Calculated properties

1. KCu2InCl8 [P-1]: r²SCAN+rVV10 magnetic moment 0.00 μ_B/atom
2. Sc2Cu2Ga [Immm]: DFT-r2SCAN magnetic moment 0.12 μ_B/atom